DFT results

## a 6-atom Pd cluster on hydroxylated α-Al2O3(0001), with 15.3 bridging OH per nm², lowest form found, unreacted with the surface
HSE06+D3(BJ)//r2SCAN+rVV10 results
remark: the same calculation in r2SCAN+rVV10 missed its lab check
per-atom atomisation energy of the adsorbed cluster into gas-phase atoms, leaving the clean slab: 1.99 eV
energy to split into supported clusters of 4 and 2 atoms: 2.07 eV

## Pt_6/MgO(100) (clean surface), best structure from the search, no reaction with the substrate
GGA-PBEsol results
remark: the same calculation in r2SCAN+rVV10 missed its lab check; the program warned about an electronic state
per-atom atomisation energy of the adsorbed cluster into gas-phase atoms, leaving the clean slab: 4.47 eV

## Sn_5 on the (101) face of α-cristobalite SiO₂, single silanol number 4.9 OH/nm², best structure from the search, no reaction with the substrate
GGA-PBEsol results
remark: the same calculation in r2SCAN+rVV10 missed its lab check; the program warned about an electronic state
per-atom atomisation energy of the adsorbed cluster into gas-phase atoms, leaving the clean slab: 2.76 eV

## Pt_4/GaN(10-10) (clean surface), best structure from the search, no reaction with the substrate
rev-vdW-DF2 results
remark: the same calculation in r2SCAN+rVV10 missed its lab check; the program warned about an electronic state
per-atom atomisation energy of the adsorbed cluster into gas-phase atoms, leaving the clean slab: 4.70 eV

## Sn 4-mer on clean Si(100) reconstructed p(2×2) with buckled dimers, best structure from the search, no reaction with the substrate
HSE06+D3(BJ)//r2SCAN+rVV10 results
remark: the same calculation in r2SCAN+rVV10 missed its lab check; the program warned about an electronic state; the flat form isn't level
per-atom atomisation energy of the adsorbed cluster into gas-phase atoms, leaving the clean slab: 3.82 eV
energy to split into supported clusters of 2 and 2 atoms: 0.35 eV

## platinum cluster (n = 4) on a bare monoclinic-phase HfO₂(-111) substrate, best structure from the search, no reaction with the substrate
HSE06+D3(BJ)//r2SCAN+rVV10 results
remark: the same calculation in r2SCAN+rVV10 missed its lab check
per-atom atomisation energy of the adsorbed cluster into gas-phase atoms, leaving the clean slab: 4.01 eV
energy to split into supported clusters of 2 and 2 atoms: 2.19 eV

## cluster of 4 Pt atoms on a WSe₂ monolayer, best structure from the search, no reaction with the substrate
GGA-PBEsol results
remark: the same calculation in r2SCAN+rVV10 missed its lab check; the program warned about an electronic state
per-atom atomisation energy of the adsorbed cluster into gas-phase atoms, leaving the clean slab: 4.10 eV

## cluster of 4 Sn atoms on the clean Ti termination of TiN(111), best structure from the search, no reaction with the substrate
RPBE results
remark: the same calculation in r2SCAN+rVV10 missed its lab check; the slab's magnetism may be an artefact
per-atom atomisation energy of the adsorbed cluster into gas-phase atoms, leaving the clean slab: 3.97 eV
energy to split into supported clusters of 2 and 2 atoms: 0.02 eV

## 4-atom Sb cluster on a free-standing MoS₂ monolayer with 1/16 of the top-layer S atoms removed, best structure from the search, no reaction with the substrate
rev-vdW-DF2 results
remark: the same calculation in r2SCAN+rVV10 missed its lab check; a cluster changed between flat and heaped in this method; the flat form isn't level
per-atom atomisation energy of the adsorbed cluster into gas-phase atoms, leaving the clean slab: 2.76 eV

## 2-atom tin cluster on the bare (001) face of β-Mo₂N, best structure from the search, no reaction with the substrate
GGA-PBEsol results
remark: the same calculation in r2SCAN+rVV10 missed its lab check; the program warned about an electronic state
per-atom atomisation energy of the adsorbed cluster into gas-phase atoms, leaving the clean slab: 4.28 eV

## Sn3 cluster on Mo(110), best structure from the search, no reaction with the substrate
GGA-PBEsol results
remark: the same calculation in r2SCAN+rVV10 missed its lab check; the program warned about an electronic state
per-atom atomisation energy of the adsorbed cluster into gas-phase atoms, leaving the clean slab: 4.85 eV

## 1T-HfS₂-monolayer-supported Ni4 cluster, best structure from the search, no reaction with the substrate
rev-vdW-DF2 results
remark: the same calculation in r2SCAN+rVV10 missed its lab check; the program warned about an electronic state
per-atom atomisation energy of the adsorbed cluster into gas-phase atoms, leaving the clean slab: 4.08 eV

## 1T-PtSe₂-monolayer-supported Mo6 cluster, best structure from the search, no reaction with the substrate
HSE06+D3(BJ)//r2SCAN+rVV10 results
remark: the same calculation in r2SCAN+rVV10 missed its lab check; a larger cell may hold a lower, longer shape; rests on an intact structure that is metastable against reacting with the surface
per-atom atomisation energy of the adsorbed cluster into gas-phase atoms, leaving the clean slab: 3.43 eV
energy to split into supported clusters of 4 and 2 atoms: 3.47 eV

## Cu_4/h-BN monolayer, best structure from the search, no reaction with the substrate
r2SCAN+rVV10 in VASP results
remark: this method missed its lab check
per-atom atomisation energy of the adsorbed cluster into gas-phase atoms, leaving the clean slab: 2.02 eV

## Mn 2-mer on clean Ge(100) reconstructed p(2×2) with buckled dimers, lowest-energy configuration found, surface reaction allowed
HSE06+D3(BJ)//r2SCAN+rVV10 results
remark: the same calculation in r2SCAN+rVV10 missed its lab check; it reacts with the surface, and a lower structure may well be missing; its magnetic state differs between methods
per-atom atomisation energy of the adsorbed cluster into gas-phase atoms, leaving the clean slab: 2.34 eV

## Pt4 cluster on Ag(111), best structure from the search, no reaction with the substrate
GGA-PBEsol results
remark: the same calculation in r2SCAN+rVV10 missed its lab check; rests on an intact structure that is metastable against reacting with the surface; the program warned about an electronic state
per-atom atomisation energy of the adsorbed cluster into gas-phase atoms, leaving the clean slab: 4.98 eV